Simulation summary

- CH3O adsorbed on Mo(110): optB88-vdW//rev-vdW-DF2 (remark: the same calculation in rev-vdW-DF2 missed its lab check) formation energy E_f with respect to gaseous CH4, H2O and H2 -0.63 eV
- the reaction SiF3CH3* → CH3* + SiF3* on Si-terminated NbSi2(10-12): harmonic transition-state theory on RPBE//rev-vdW-DF2 (remark: the surface itself rearranges; a much lower path may exist; DFT didn't follow the whole path) base-10 logarithm of the forward reaction rate constant in s⁻¹ at 200 °C -7.2, base-10 logarithm of the forward reaction rate constant in s⁻¹ at 300 °C -4.0, base-10 logarithm of the forward reaction rate constant in s⁻¹ at 400 °C -1.8, log10 of the site-normalized backward rate constant in s⁻¹ at unit coverages, 300 °C -2.6, log10 of the fraction of gas-phase collisions with the surface that lead to reaction at 300 °C -20.5
- neutral Ge–Si bond hydrolysis in GeH2(SiH3)–SiH3 (SiGe cluster model) in water, direct reaction in pure water with 3 more waters included explicitly, no intermediate adduct: ωB97M-V/SMD//B3LYP-D4 (remark: this method missed its lab check; the change with temperature is unreliable; ωB97M-V's barriers for Ge and SiGe are far above those from measured etch rates) Gibbs free energy barrier at 80 °C (largest rise from the reactants or any preceding minimum) 201.6 kJ/mol, log10 of the Eyring rate constant per bond (s⁻¹) in pure water at 80 °C -17.0, Gibbs free energy barrier at 160 °C (largest rise from the reactants or any preceding minimum) 212.2 kJ/mol, log10 of the Eyring rate constant per bond (s⁻¹) in pure water at 160 °C -12.6
- a-InZnO (In:Zn = 1:5), O atom (bonded to 1 In and 3 Zn; 3.32 Å from the defect) at an O vacancy (charge 0; the missing O was bonded to 3 In and 2 Zn; nearest metals In at 1.5 Å, Zn at 2.2 Å, Zn at 2.3 Å, In at 2.6 Å and In at 2.6 Å): r2SCAN meta-GGA (remark: not checked against measurements; a learned potential made the glass; with the core hole its sign may differ) initial-state chemical shift of the O 1s binding energy from its mean in the defect-free film -0.32 eV, initial-state oxygen 1s core-electron binding energy minus that of the same atom without the defect 0.08 eV